Relaxed structures from a DFT study of interstitial C near the interface of Al2O3 on 4H-SiC(0001)

They can include metastable forms and reference structures, such as a clean host or a free molecule. Learned potentials proposed many of the starting structures, and made any amorphous part.

A periodic cell (Al100C151H8O162Si150, charge -3, net moment 1 μB), relaxed in HSE06:
571
Lattice="10.6706 11.0892 0 -11.5242 11.0892 0 0.2194 0.2714 24.2736" pbc="T T T"
C -3.366 11.865 0.127
C -3.786 3.72 0.236
C -4.645 6.653 0.175
C 0.41 8.203 0.201
C -5.524 9.628 0.239
C 5.573 9.615 0.191
C 7.743 11.866 0.161
C -1.199 14.176 0.218
C -4.216 14.825 0.222
C -7.24 15.533 0.208
C 3.849 15.521 0.16
C -5.047 17.738 0.239
C -0.003 19.269 0.234
C 0.004 0.132 0.284
C -0.779 3.081 0.267
C 3.414 7.511 0.31
C -7.659 7.557 0.336
C -2.456 8.892 0.27
C -8.497 10.523 0.323
C 2.576 10.469 0.276
C -0.391 11.16 0.291
C 4.74 12.596 0.325
C 1.786 13.418 0.347
C -2.849 20 0.266
C 2.218 2.353 0.39
C 1.274 5.236 0.376
C -1.654 5.974 0.432
C -6.353 12.613 0.359
C 0.867 16.333 0.379
C -2.073 17.06 0.439
Si -6.371 6.192 0.75
Si -2.496 2.503 0.817
Si 4.733 6.191 0.789
Si -4.235 8.393 0.795
Si 6.889 8.397 0.796
Si -10.241 9.916 0.811
Si -5.051 11.342 0.827
Si 6.051 11.346 0.807
Si -2.919 13.597 0.781
Si 5.171 14.352 0.84
Si 0.458 1.847 0.904
Si -3.39 5.446 0.873
Si 1.68 7.016 0.872
Si 3.909 9.206 0.915
Si 0.858 9.888 0.883
Si -2.119 10.664 0.859
Si 8.989 10.678 0.902
Si 0.026 12.923 0.858
Si -5.917 14.359 0.868
Si -3.799 16.527 0.908
Si 1.274 18.11 0.868
Si 2.629 4.066 1.013
Si -1.206 7.693 0.989
Si -7.189 9.24 0.955
Si -8.039 12.184 1.028
Si 3.054 12.156 0.978
Si 2.208 15.139 0.98
Si -1.615 18.779 0.999
Si -0.409 4.742 1.065
Si -0.815 15.826 1.055
C -2.505 2.517 2.744
C -6.373 6.227 2.702
C 4.729 6.228 2.725
C -4.206 8.428 2.725
C 6.898 8.436 2.72
C -10.2 9.943 2.742
C -5.061 11.391 2.749
C 6.029 11.382 2.733
C -2.928 13.607 2.724
C 0.489 1.814 2.798
C -3.381 5.473 2.776
C 1.736 6.969 2.783
C -1.228 7.704 2.849
C -7.213 9.228 2.827
C 3.881 9.206 2.789
C 0.905 9.92 2.78
C -2.087 10.661 2.761
C 9.006 10.662 2.788
C 3.035 12.146 2.827
C 0.057 12.886 2.765
C -5.924 14.365 2.773
C 5.165 14.357 2.752
C 2.184 15.111 2.837
C -3.798 16.557 2.796
C 1.326 18.064 2.778
C 2.61 4.036 2.862
C -0.39 4.747 2.897
C -8.055 12.168 2.866
C -0.809 15.829 2.888
C -1.651 18.793 2.853
Si -1.233 1.303 3.402
Si -2.115 4.238 3.428
Si -5.091 4.998 3.378
Si 3.037 5.767 3.423
Si -2.952 7.2 3.405
Si -5.927 7.952 3.364
Si 5.178 7.951 3.362
Si -8.922 8.707 3.402
Si 2.176 8.691 3.414
Si -0.809 9.437 3.417
Si -3.794 10.156 3.381
Si 7.302 10.16 3.385
Si -6.758 10.925 3.438
Si 4.333 10.912 3.414
Si 1.319 11.644 3.411
Si -9.775 11.653 3.418
Si -1.662 12.387 3.387
Si -4.634 13.119 3.373
Si 6.454 13.116 3.364
Si 3.476 13.878 3.428
Si -2.53 15.321 3.429
Si -5.51 16.089 3.398
Si 2.614 16.848 3.407
Si -3.37 18.292 3.407
Si -1.227 20.532 3.411
Si 0.903 3.519 3.469
Si 0.048 6.482 3.467
Si -7.617 13.892 3.453
Si 0.48 14.595 3.45
Si -0.366 17.568 3.455
C -1.231 1.306 5.299
C 0.907 3.518 5.343
C -2.098 4.25 5.316
C -5.084 4.999 5.281
C 3.037 5.751 5.317
C 0.051 6.478 5.343
C -2.946 7.209 5.301
C -5.928 7.948 5.276
C 5.171 7.953 5.272
C -8.92 8.694 5.3
C 2.181 8.69 5.309
C -0.806 9.439 5.307
C -3.793 10.162 5.284
C 7.301 10.163 5.281
C -6.773 10.919 5.319
C 4.318 10.91 5.3
C -9.769 11.65 5.306
C 1.324 11.644 5.302
C -1.659 12.391 5.292
C -4.644 13.125 5.282
C 6.448 13.122 5.273
C -7.626 13.88 5.333
C 3.468 13.869 5.314
C 0.481 14.596 5.33
C -2.521 15.335 5.318
C -5.508 16.092 5.296
C 2.611 16.832 5.303
C -0.372 17.561 5.33
C -3.373 18.301 5.297
C -1.226 20.53 5.298
Si 0.477 1.789 5.933
Si 2.615 4.022 5.946
Si -0.385 4.749 5.944
Si -3.378 5.488 5.921
Si -6.354 6.23 5.919
Si 4.745 6.237 5.926
Si -1.24 7.713 5.929
Si -4.227 8.442 5.916
Si 6.873 8.444 5.912
Si -7.206 9.185 5.916
Si 3.893 9.183 5.919
Si -10.192 9.925 5.923
Si 0.9 9.92 5.93
Si -2.091 10.666 5.919
Si 9.009 10.665 5.907
Si -5.066 11.4 5.918
Si 6.026 11.397 5.905
Si -8.06 12.147 5.929
Si 3.034 12.141 5.92
Si 0.048 12.872 5.934
Si -2.947 13.614 5.926
Si 8.146 13.616 5.92
Si -5.913 14.367 5.926
Si 5.179 14.364 5.913
Si 2.188 15.105 5.934
Si -0.806 15.832 5.939
Si -3.798 16.579 5.923
Si 1.333 18.058 5.937
Si -1.662 18.801 5.914
Si 1.757 6.971 5.952
C 0.483 1.789 7.812
C 2.614 4.017 7.829
C -0.383 4.748 7.825
C -3.367 5.493 7.804
C 4.745 6.236 7.814
C 1.756 6.962 7.837
C -1.238 7.715 7.806
C -4.229 8.444 7.801
C 6.87 8.445 7.794
C -7.209 9.187 7.809
C 3.889 9.184 7.811
C 0.904 9.911 7.813
C -2.092 10.667 7.806
C 9.008 10.665 7.787
C -5.076 11.397 7.801
C 6.018 11.395 7.784
C -8.06 12.147 7.809
C 3.032 12.142 7.801
C 0.053 12.87 7.818
C -2.951 13.615 7.814
C 8.144 13.617 7.806
C -5.911 14.37 7.811
C 5.181 14.367 7.801
C 2.187 15.102 7.821
C -0.805 15.831 7.821
C -3.788 16.585 7.803
C 4.317 17.317 7.806
C 1.329 18.049 7.819
C -1.664 18.802 7.785
C 0.483 21.011 7.798
Si -0.814 3.012 8.424
Si -1.665 5.995 8.445
Si -4.646 6.718 8.446
Si -2.526 8.938 8.439
Si 8.577 8.939 8.421
Si 5.599 9.675 8.444
Si -8.489 10.425 8.445
Si 2.606 10.419 8.443
Si -0.376 11.138 8.44
Si -3.383 11.888 8.441
Si 7.716 11.884 8.416
Si -6.347 12.64 8.423
Si 4.748 12.636 8.409
Si -9.332 13.377 8.447
Si 1.763 13.378 8.445
Si -1.24 14.099 8.433
Si -7.197 15.598 8.442
Si 3.898 15.592 8.443
Si -2.082 17.084 8.437
Si -5.067 17.811 8.446
Si 3.037 18.551 8.442
Si 0.04 19.288 8.423
Si -0.801 22.234 8.418
Si 1.325 5.236 8.467
Si 3.464 7.464 8.459
Si 0.466 8.189 8.457
Si -5.501 9.673 8.452
Si -4.208 14.876 8.456
Si 6.882 14.871 8.453
Si 0.902 16.323 8.465
C -0.823 2.996 10.296
C -1.652 6.008 10.315
C -4.644 6.711 10.32
C 0.47 8.174 10.349
C -2.534 8.941 10.314
C 8.571 8.944 10.291
C 5.597 9.675 10.34
C -8.49 10.44 10.345
C 2.605 10.428 10.337
C -0.371 11.12 10.326
C -3.406 11.88 10.335
C 7.7 11.874 10.3
C 4.748 12.643 10.274
C -6.347 12.653 10.291
C -1.253 14.081 10.307
C -7.197 15.593 10.334
C 3.902 15.581 10.342
C -2.066 17.1 10.306
C -5.064 17.81 10.321
C 3.027 18.549 10.326
C 0.037 19.29 10.291
C -0.798 22.224 10.291
C 1.32 5.217 10.373
C 3.455 7.465 10.356
C -5.51 9.668 10.352
C -9.325 13.382 10.353
C 1.77 13.384 10.352
C -4.198 14.898 10.368
C 6.894 14.883 10.37
C 0.898 16.313 10.375
Si 0.473 1.771 10.886
Si 2.624 4.016 10.946
Si -0.426 4.729 10.942
Si 4.764 6.239 10.94
Si -7.219 9.179 10.938
Si -2.106 10.655 10.906
Si 9.005 10.657 10.879
Si 5.992 11.4 10.947
Si 3.056 12.151 10.925
Si 0.047 12.859 10.898
Si -2.965 13.6 10.9
Si 8.141 13.586 10.871
Si 5.194 14.348 10.923
Si -5.899 14.368 10.913
Si -0.842 15.821 10.945
Si 4.325 17.324 10.936
Si 1.302 18.065 10.929
Si -1.664 18.825 10.936
Si 0.471 20.991 10.939
Si -3.332 5.55 11.021
Si 1.747 6.939 10.966
Si -1.256 7.727 10.97
Si -4.235 8.423 10.993
Si 6.877 8.437 10.979
Si 3.895 9.197 10.953
Si 0.912 9.885 10.969
Si -5.122 11.394 10.976
Si -8.034 12.166 10.956
Si 2.199 15.109 10.972
Si -3.745 16.653 11.021
H 0.494 1.721 12.358
H 4.747 6.21 12.428
H 0.074 12.816 12.371
H 4.304 17.308 12.422
O -0.572 4.631 12.519
O -2.058 10.702 12.54
O 9.09 10.71 12.509
O 8.055 13.457 12.524
O -0.995 15.707 12.52
O 1.291 18.137 12.536
O 2.783 4.017 12.626
O -3.169 5.725 12.637
O 1.81 6.888 12.621
O -1.385 7.883 12.62
O -4.216 8.279 12.588
O 6.918 8.316 12.575
O -7.308 9.279 12.579
O 3.855 9.329 12.582
O 0.925 9.684 12.607
O -5.35 11.457 12.606
O 5.819 11.508 12.587
O 3.198 12.219 12.589
O -7.881 12.262 12.632
O -3.077 13.518 12.56
O 5.196 14.203 12.592
O -5.905 14.291 12.579
O -3.576 16.846 12.634
O -1.776 18.988 12.585
O 0.439 20.83 12.575
O 2.384 15.077 12.651
Al -6.867 10.829 13.469
Al 4.306 10.868 13.508
Al 3.617 13.847 13.53
Al -7.474 14.002 13.548
Al -3.421 18.506 13.53
Al -3.073 7.354 13.578
Al 1.573 19.527 13.649
Al -1.719 3.988 13.684
Al 1.952 8.434 13.703
Al -1.051 9.362 13.739
Al 9.153 12.069 13.743
Al 6.518 13.296 13.657
Al -2.131 15.073 13.69
Al -1.364 20.503 13.665
Al -1.982 12.066 13.77
Al -4.636 13.42 13.753
Al 2.523 5.349 13.973
O -0.74 2.534 14.128
Al 2.252 16.275 14.14
O -1.18 13.607 14.157
O 10.441 11.064 14.438
O -3.355 3.66 14.504
O -0.701 11.015 14.451
O -2.505 8.815 14.642
O 2.706 10.008 14.598
O -8.352 10.082 14.581
O 7.548 12.012 14.573
O -3.58 12.091 14.603
O 4.642 12.727 14.568
O -6.365 13.094 14.647
O -3.78 14.825 14.564
O 2.442 18.031 14.622
O -2.824 19.953 14.6
O 3.911 4.359 14.739
O 2.828 7.006 14.732
O 3.608 15.217 14.748
O 0.078 19.921 14.749
O 0.421 8.737 14.77
Al -10.034 10.907 14.883
Al 1.035 10.873 14.856
O -9.519 12.635 14.897
O 1.55 12.579 14.873
O 1.246 4.458 14.975
O 0.869 15.462 14.994
Al 0.715 2.691 15.089
O -1.347 5.081 15.074
O 5.196 10.279 15.095
Al 0.284 13.735 15.114
O -1.733 16.193 15.065
O -3.483 6.682 15.249
O -6.002 10.617 15.168
O -3.857 17.854 15.213
Al -3.172 4.981 15.742
Al 6.712 11.033 15.729
Al -3.531 16.177 15.703
Al -4.403 11.181 15.818
Al 0.099 5.377 16.017
Al 3.832 9.459 16.016
Al -0.251 16.475 15.973
Al -7.273 9.608 16.069
Al -6.777 12.373 16.22
Al -3.347 19.391 16.215
Al -3.043 8.282 16.274
Al 4.346 12.295 16.258
Al -7.107 15.384 16.43
O 0.491 17.943 16.443
Al 2.513 18.208 16.41
Al 2.783 7.056 16.496
Al 4.154 15.318 16.461
O 0.906 6.813 16.587
O -6.459 8.095 16.571
Al 0.32 8.54 16.626
O 0.568 10.541 16.626
O -10.51 10.588 16.642
Al -0.054 19.623 16.587
O -0.127 2.317 16.66
O -0.562 13.345 16.682
O 5.958 15.228 16.708
O 4.506 7.874 16.81
O -8.768 8.813 16.835
O 2.284 8.762 16.837
O -5.332 15.401 16.758
O 7.373 9.891 16.876
O -3.727 10.001 16.902
O 6.019 12.298 16.856
O -5.13 12.451 16.912
O 3.525 10.936 17.005
O -1.444 8.422 17.149
O -7.651 11.072 17.095
O -7.512 13.765 17.124
O -1.819 19.471 17.145
O 3.718 13.665 17.162
O -2.202 4.993 17.341
O 3.211 5.437 17.273
O -2.691 16.046 17.323
C 2.948 16.544 17.251
Al 0.237 0.853 17.565
Al -0.156 11.903 17.593
O -0.107 15.697 17.607
O 0.353 4.617 17.663
O -3.91 7.395 17.729
Al 6.476 13.832 17.715
Al -4.66 14.007 17.696
O -4.246 18.426 17.693
Al -1.054 3.488 17.806
Al 1.957 10.322 17.817
Al -1.478 14.563 17.774
Al -9.208 10.32 17.913
O -2.988 13.621 18.086
O 8.157 13.567 18.091
Al -5.736 7.677 18.204
Al 5.624 7.688 18.178
O 1.473 12.032 18.346
Al -2.586 6.38 18.396
O -9.706 12.075 18.432
Al 1.484 16.08 18.392
Al -2.912 17.457 18.363
Al 1.877 5.048 18.454
O 9.664 11.111 18.5
O 0.539 8.957 18.643
O -1.401 11.159 18.602
Al -8.263 13.083 18.573
Al 2.862 13.099 18.602
O 0.195 19.963 18.57
Al 7.133 10.213 18.654
Al -4.035 10.259 18.683
O -5.597 9.501 18.835
O 5.547 9.377 18.874
Al -1.257 8.989 18.976
Al -1.586 20.022 19.002
O -7.346 7.641 19.118
O 2.378 3.449 19.225
O 1.917 14.465 19.248
O -0.445 2.538 19.274
O 2.719 9.843 19.308
O -0.923 13.668 19.312
O -1.39 7.186 19.421
Al 8.785 12.404 19.42
Al -2.376 12.473 19.425
O 5.803 14.368 19.361
O -5.362 14.497 19.356
O -1.722 18.208 19.398
O -5.546 6.228 19.523
O 5.334 6.398 19.522
O -8.494 9.871 19.469
O 6.948 11.791 19.535
O -6.956 12.205 19.542
O 4.181 12.157 19.509
Al 1.614 19.128 19.459
O 8.18 9.2 19.584
O -2.943 9.297 19.628
O -4.173 11.869 19.575
O 1.129 17.319 19.6
O 1.682 6.344 19.686
Al -6.863 10.379 19.658
Al 4.309 10.363 19.658
O -2.899 5.326 19.807
O -3.425 16.532 19.791
Al 1.743 8.357 19.857
Al -4.563 4.915 19.998
Al -5.077 16.144 19.965
Al 1.021 2.739 20.176
Al 0.545 13.919 20.212
Al -5.576 13.073 20.435
Al 5.564 12.987 20.47
O 3.299 8.031 20.691
Al 3.801 17.952 20.671
Al -1.714 6.237 20.94
Al -2.095 17.341 20.933
O -1.32 20.572 20.899
O -0.949 9.594 21.018
Al 4.418 6.84 21.062
O 9.285 12.012 21.137
O -9.921 12.427 21.13
O 1.059 12.404 21.08
O 0.701 4.117 21.227
O -1.964 12.115 21.229
O 0.266 15.293 21.236
O 2.054 18.858 21.26
Al 1.492 5.767 21.435
Al -2.699 9.125 21.428
Al 8.506 9.13 21.374
O -6.782 10.085 21.393
O 4.498 10.236 21.429
Al 1.143 17.076 21.414
O 1.339 9.122 21.522
Al -0.399 11.268 21.501
O 3.028 16.484 21.495
O 3.423 5.435 21.63
O 4.044 13.564 21.62
O -7.042 13.663 21.632
Al -0.581 22.195 21.595
O -0.097 6.829 21.711
O -2.937 7.325 21.69
O -3.26 18.443 21.725
O -4.63 4.966 21.827
O -5.609 7.711 21.753
O 6.888 13.315 21.801
O -4.318 13.379 21.802
O -5.102 16.183 21.806
O -0.539 17.953 21.759
O 5.705 7.822 21.87
O -4.012 10.237 22.005
O 7.278 10.296 21.986
O -2.281 15.773 22.038
O -1.821 4.643 22.069
Al 3.001 9.293 22.062
Al -8.335 9.387 22.117
Al 2.571 12.511 22.119
O 0.655 20.923 22.096
Al -8.448 12.577 22.156
Al -3.353 11.907 22.382
Al 8.004 11.934 22.403
Al -3.392 3.859 22.549
Al -4.386 6.689 22.473
Al -0.069 8.532 22.492
Al 5.75 9.555 22.495
Al -3.856 14.998 22.523
Al -0.489 19.599 22.544
Al -5.614 9.395 22.564
Al -7.53 15.156 22.643
Al 3.562 15.152 22.55
Al -4.65 17.83 22.58
Al -0.649 15.369 22.741
Al -0.238 4.159 22.763
O -1.82 9.082 23.143
O 2.77 10.948 23.052
O -2.171 20.232 23.14
O -0.066 0.64 23.19
O 2.65 2.851 23.216
O 1.206 5.267 23.242
O 3.526 8.058 23.181
O -8.151 11.123 23.15
O -0.072 11.33 23.156
O 2.207 13.895 23.17
O 0.825 16.411 23.239
O -7.363 8.511 23.321
H -6.167 12.876 23.541
H 4.936 12.864 23.506
H -1.366 6.286 23.619
H -1.805 17.386 23.625
